Computed values

crystal	symmetry	system	method	remark	result
Cr2SbTe6	P-31m	-	LDA	-	mean atomic volume 25.6 A^3/atom
Co₂CrMgB₄	Pmmm, no. 47	-	SevenNet-0 (machine-learned potential)	-	heat of formation -0.49 eV atom⁻¹
Sr2In6Ge	P-3m1	-	PBEsol	-	calculated band-gap energy 0.00 eV
Au₂BaSi	P6₃/mmc, no. 194	-	MACE-MPA-0 (machine-learned potential)	-	bulk modulus B 51 GPa
MgRbCsI₄	Cmmm, no. 65	-	B1WC	-	calculated band-gap energy 3.66 eV
HgCd₂Mg₃Se₆	P3m1, no. 156	-	r²SCAN	-	calculated minimum direct band gap 1.143 eV
ScAuO₂	R3̄m, no. 166	-	RPA@r2SCAN	-	heat of formation -2.41 eV atom⁻¹
BiNiNb₂	P2₁/m, no. 11	under biaxial strain of +1% in the (010) plane	HSEsol+SOC	-	mean atomic volume 17.6 A^3/atom
Fe₄La₂AsPN₂	Amm2, no. 38	FM	HSE06	doubtful: it relaxed to a cell whose proportions differ from the given one's by over 8%	calculated band-gap energy 0.00 eV
Ag₈Fe	I4/mmm, no. 139	-	EAM (force field)	without LO-TO splitting	highest-frequency Γ mode without LO–TO splitting 186 cm⁻¹
Sn₃Zn₆In₂Sr₄Ge₅	Fmm2, no. 42	keeping the Sr₄In₂Au₆Sn₃Ge₅ lattice	r2SCAN+SOC	doubtful	electronic density of states near the Fermi level (within about 0.4 eV) 0.284 states/eV per atom
CsAlCl2Br2	R3m	-	PBEsol	-	calculated band-gap energy 0.80 eV
hcp tin	-	-	GFN1-xTB (tight binding)	-	ΔE vs. the cubic diamond phase -1186 meV per atom
Li₃K₂Br₅	C2/m, no. 12	-	TPSS	doubtful: it includes the strain energy of another functional's geometry	heat of formation -1.72 eV atom⁻¹
WMgN₂	P6₃/mmc, no. 194	under biaxial strain of +1% in the (0001) plane	MN12-L	-	effective mass of electrons 0.46 mₑ
Ni₂PdRhGe₂	P4mm, no. 99	-	r²SCAN	-	mean atomic volume 13.2 A^3/atom
MgPdAu6	I4/mmm	-	PET-OMat-S (machine-learned potential)	-	Hill shear modulus 22.05 GPa; isotropic Young's modulus in the Voigt–Reuss–Hill (VRH) scheme 62.44 GPa; c11 146.9 GPa; c12 115.9 GPa; c13 112.5 GPa; c33 138.1 GPa
C₃₂H₃₀O₈S₂	P1̄, no. 2	external pressure of 1.5 GPa	rVV10	without LO-TO splitting	highest-frequency Γ mode without LO–TO splitting 3151 cm⁻¹
AlMo5	Cmmm	+1.5% biaxial strain in the (010) plane	r2SCAN+SOC	-	electronic density of states near the Fermi level (within about 0.2 eV) 0.789 states/eV per atom
Ta2AuNiCu2In2	P-4m2	-	PBEsol	-	calculated band-gap energy 0.00 eV
L10-ordered AuFe	-	-	LDA	-	heat of formation 0.23 eV atom⁻¹
Sn₃S₃Se₂Te	P3m1, no. 156	under biaxial strain of -0.8% in the (0001) plane	HSE06+D3(BJ)	doubtful: the average over energy may be far from the value at the Fermi level itself, and can even change the other way	electronic density of states near the Fermi level (within about 0.2 eV) 0.096 states/eV per atom
Fe₃Ti	Pm3̄m, no. 221	-	MACE-MPA-0 (machine-learned potential)	doubtful: the cell is unstable against strain in DFT	c11 90.54 GPa; c12 154.2 GPa; c44 90.14 GPa
NiY₅Se₄	I4/m, no. 87	-	r²SCAN	-	electronic density of states near the Fermi level (within about 0.2 eV) 0.664 states/eV per atom; Hill shear modulus 39.12 GPa; isotropic Young's modulus in the Voigt–Reuss–Hill (VRH) scheme 99.46 GPa; c11 124.7 GPa; c12 57.00 GPa; c13 28.23 GPa